DFT results

trigonal In2Al4As5Sb in P3m1 | HSE06 | lattice parameter along the a axis 4.171 angstrom | unit-cell edge length c 20.46 angstrom | volumetric mass density 4.493 g/cc | average nearest-neighbor distance 2.505 angstrom | shortest bond length from Al to its first coordination sphere 2.447 angstrom | longest Al–neighbour distance in the first coordination sphere 2.604 angstrom